First-principles data

## Si dangling bond (backed by three C) with P in place of the Si near the interface of SiO2 on the polar faces of 4H-SiC (model 3), 0.7 Å into the 4H-SiC from interface 1, the Si face, (0001), of 4H-SiC against SiO2
r2SCAN results
remark: one site in one model; shallow levels aren't counted
stable charge state in the p-type limit (E_F at the top of the 4H-SiC valence band): 1 e
equilibrium charge state at E_F = E_C in 4H-SiC: 0.00 e